First-principles data

| compound | symmetry | case | method | calculated band gap [eV] |
|---|---|---|---|---|
| orthorhombic ordered Sn0.125Ge0.125Si0.75 | Pmm2 | - | HSE06 | 0.77 |
| rhombohedral MgAl2TiO6 (magnesium aluminum titanium oxide) | R3 | -3.6% uniaxial strain along [0001], other dimensions held | mBJ | 4.60 |
| monoclinic AlB3P4 | Cm | - | M06-SX | 1.15 |
| tetragonal Mg2YSi2 (magnesium yttrium silicide) | I4/mmm | - | vdW-DF2 | 0.00 |